Simulation summary

Formula  Symmetry  Case  Method  Remark  Result
monoclinic CdIr2Se4  No. 12  -  r2SCAN  -  D_calc 8.86 g/cm3; decomposition energy (negative if stable) 121 meV per atom; cohesive energy (E_coh) 4.00 eV atom⁻¹
rhombohedral KNbS2  No. 160  -  r2SCAN  -  D_calc 4.05 g/cm3; decomposition energy (negative if stable) -8 meV per atom; cohesive energy (E_coh) 4.69 eV atom⁻¹
B5As4P  I-4  -  r2SCAN  -  net spin moment 0.00 μB per atom
trigonal Ga7Hf8N8S2Cl4  No. 147  -  r2SCAN+rVV10  -  E_f -1.54 eV atom⁻¹
HgGaGeSi4As3  P1  -  G0W0 with spin-orbit coupling  -  computed band gap 1.32 eV
tetragonal ordered Sn0.75Ge0.25  No. 115  -  r2SCAN+rVV10  only rough, in a semimetal  ω_p,mid/ω_p,max (principal values) 1
rock-salt tin monophosphide  -  -  r2SCAN  -  incompressibility 82 GPa
tetragonal AgZnAuSiTe4  No. 82  temperature: 300, bands: hse06, carriers: electrons, doping: 19  strained cells' levels (r2SCAN, without spin-orbit coupling)  -  deformation potential Ξ of the conduction band 6.3 eV
trigonal InTaWAsSe2  No. 156  -  r2SCAN+rVV10  -  V/N 21.1 Å^3/atom
cubic NbN (niobium mononitride)  No. 225  -  r2SCAN  -  spectral width of the hyperbolic region 0.00 eV; chroma in the L*a*b* color space 2; CIELAB L* 96; red–green coordinate a* -1; b* (yellowness/blueness) 2; smallest principal value of ħω_p 10.01 eV
orthorhombic MnPd5  No. 65  -  PBEsol  -  e-ph-limited resistivity at 300 K, minimised over current direction 8.95 uOhm cm; average current spin polarisation with electron–phonon scattering alone 58 %; absolute value of the average spin polarisation of the phonon-limited current 58 %; largest phonon-limited transport spin polarisation along any direction 64 %
trigonal Hf2NbC3  No. 164  -  r2SCAN  -  incompressibility 269 GPa
cubic Lu3Al5O12 (lutetium aluminum garnet)  No. 230  -  r2SCAN  -  V/N 10.5 Å^3/atom
NaCu2SiS2F3  P2  (001) surface  r2SCAN  -  E_surf 0.08 J/m2
CaGe(BO3)2  R-3  (10-17) surface  r2SCAN  -  E_surf 0.99 J/m2
PbHfF6  Cmme  -  HSE06  -  computed band gap 6.63 eV
trigonal Cs4Cu6O5  No. 157  -  r2SCAN+U  -  incompressibility 16 GPa
trigonal ScTiWC3  No. 156  -  r2SCAN  -  incompressibility 264 GPa
PtAlSi  F-43m  (331) surface  r2SCAN  -  E_surf 1.48 J/m2
rhombohedral Co7Pt6  No. 166  (01-12) surface plane  r2SCAN  -  E_surf 2.00 J/m2
orthorhombic CoNi2Si6  No. 63  (130) surface plane, nonmagnetic calculation  PBEsol  -  work function Φ 4.92 eV
Zr2BeSiTe  P-6m2  -  r2SCAN  -  D_calc 6.28 g/cm3; cohesive energy (E_coh) 5.35 eV atom⁻¹; Fermi-level density of states 0.237 per eV per atom
L10 PtHg  -  -  r2SCAN  -  phonon-limited resistivity at 300 K along the most conductive direction (r2SCAN) 2.97 uOhm cm; resistivity ratio of the least conductive to the most conductive direction at the r2SCAN level 2.08; electrical resistivity due to phonon scattering at 77 K, calculated with Ziman's formula and the r2SCAN functional 1.02 uOhm cm; phonon-limited temperature coefficient of resistivity α (r2SCAN, 300 K) 0.340 % per K; r2SCAN Drude scattering time τ at 300 K 22.2 fs; r2SCAN plasma frequency 6.97 eV
hexagonal In2Se3 (diindium triselenide)  No. 186  -  TASK  -  computed E_g,dir^TASK − E_g,fund^TASK 0.28 eV